First-principles data

Compound & Symmetry & Case & Functional & Remark & Result \\
\hline
the reaction SiH4* → SiH3* + H* on Si-terminated NiSi2(111) precovered with 15.6 Ni per nm² & - & 1.15 nm² cell & rev-vdW-DF2 & - & Si-H distance in the transition state (breaking bond) 2.42 Å; magnitude of the transition state's imaginary frequency (rigid slab) 240 cm-1; net Bader charge on the adsorbate in the transition state -0.09 e; zero-point correction to the forward barrier 0.00 eV \\
interstitial Ga atom in Si-rich hydrogenated amorphous silicon nitride (a-SiN:H) containing 13 at.% H & - & most stable site in each amorphous cell, cell-averaged & DD-PBE0 on r²SCAN geometries & not checked against measurements; the glass is a bond-switching model & transition level above valence band (+1/0) 2.60 eV \\
H2 adsorbed on Mo(321) precovered with 1.8 C6H6 per nm² & - & 1.67 nm² cell & r²SCAN+rVV10//rev-vdW-DF2 & the same calculation in rev-vdW-DF2 missed its lab check on clean surfaces; it may split as it lands; the clean surface's cell may differ in width & change in adsorption energy from the clean surface (positive if weaker) 0.16 eV \\
amorphous SiO2 with 4.1 OH per nm² & - & surface O atom (bonded to Si, and to Zr of the adsorbate; 0.5 Å below the adsorbate-free surface's top heavy atom; one of 3 alike) beside the adsorbed product of the step O-H* + (O)2Zr(C5H5)(NMe2)* → (O)3Zr(C5H5)* + HNMe2 (earlier: ZrCp(NMe2)3 binds at O-H and loses NMe2 as HNMe2, then the grafted group loses NMe2 as HNMe2 to another O-H), coverage 0.69 per nm² & r²SCAN+rVV10 & one small patch, and a learned potential made the glass; the surface is metastable, as it has a lower form; the product may have lower forms & bond length O-Si 1.61 Å; bond length O-Zr (to the adsorbate) 2.00 Å \\
TaN(001)–amorphous Al$_{2}$O$_{3}$–TaN(001) junction with O added at an areal density of 4.8 nm⁻² & - & added F atom (bonded to 1 Al at 1.71 Å and 1 Ta at 2.18 Å with an angle of 141°; 2.0 Å into the amorphous Al2O3 from the electrode's outer plane) at interstitial F (2.0 Å into the amorphous Al2O3 from the electrode's outer plane) in a stack & r2SCAN meta-GGA & one small model of the interface; the stack has a lower, rebuilt form & Bader charge of F (ground state) -0.87 e; gain of electrons on the atom with a core hole (in the bands within about 1 eV of the Fermi level) 0.00 \\
beta-gallium(III) oxide & C2/m & S$_\text{O}$–Li$_\text{Ga}$ center, charge +1, spin 1/2, on the Ga site with 4 O at a mean 1.84 Å and the O site with 3 Ga at a mean 1.91 Å, about C1 symmetry, nucleus: Ga with 5 O at 1.93 to 2.07 Å and 1 S at 2.38 Å, 2.38 Å from the atom with the most spin & r²SCAN on HSE06 geometries & this charge is never the stable one; the isotropic part lacks core polarization; in a test radical the isotropic part was over 25% off the all-electron value & isotropic ⁶⁹Ga hyperfine coupling a -65.5 MHz; axial ⁶⁹Ga hyperfine coupling b (A∥ = a + 2b) -1.71 MHz \\
bare rutile SnO2(110) & - & C atom (in C9H17HfN2; bonded to H, 2 C and Hf; one of 5 alike) of reacted HfCp(NMe2)3 (split into C9H17HfN2 (on O) and C2H6N (on Sn)), coverage 0.78 per nm² & r²SCAN ΔSCF on r²SCAN+rVV10 geometries & its lab check passed, but had no case like this; other products may be lower & core-level C 1s binding energy (from the vacuum level of the adsorbate-free surface, calibrated to one measured line) 290.78 eV \\
interstitial H near the interface of amorphous HfO2 on monolayer WSe2 & - & 4.0 Å into the amorphous HfO2 from interface 1, bonded to 1 O at charge +1, bonded to 2 Hf at charge -1 & HISS & one site in one model; shallow levels aren't counted & stable charge with the Fermi level at the VBM of monolayer WSe2 1 e; stable charge with the Fermi level at the CBM of monolayer WSe2 -1 e \\